DFT results

At the r2SCAN meta-GGA level, Lu2ZrO5 (P-1) (no spin) shows a D_calc of 8.25 g/cm3 and an E_coh per atom of 7.36 eV/atom.
According to r2SCAN meta-GGA, MgPtCd (P63/mmc) has a D_calc of 10.53 g/cm3, a signed distance to the hull of all other phases (positive above) of 62 meV per atom, an E_coh per atom of 3.37 eV/atom and an electronic DOS g(E_F) of 0.30 per eV per atom.
According to r2SCAN meta-GGA, a NbHfSi(001) slab (I4/mmm, No. 139) has an E_vac − E_F of 3.20 eV.
At the r2SCAN meta-GGA level, a Co5Fe6Mn(131) slab (Cmmm, No. 65) shows an E_surf of 2.72 J/m².
According to RPA on RPBE's orbitals, for r2SCAN's lowest face, CrB-type scandium monosilicide (Cmcm, No. 63) has a surface energy γ (RPA) of 1.43 J/m².
According to r2SCAN+rVV10, ZnCa4O5 (R-3m, No. 166) has a splitting between the lowest and next conduction bands at the conduction band minimum of 2.30 eV, a minimum energy spacing between the highest and second-highest valence bands near the band edge of 0.00 eV, a lowest hole effective mass in any crystal direction of 1.67 mₑ, a largest principal effective mass of holes of 2.63 mₑ, a magnitude of the exchange splitting of the valence band edge of 0.00 eV and a splitting between the top two valence bands at the VBM of 0.00 eV.
At the r2SCAN+rVV10 level, In36NiTe17Se18 (P3m1, No. 156) shows a ΔH_f of -0.49 eV/atom.
According to r2SCAN+rVV10, Al31OsSb8As24 (Cm, No. 8) has a volume per atom of 24.2 Å³ per atom.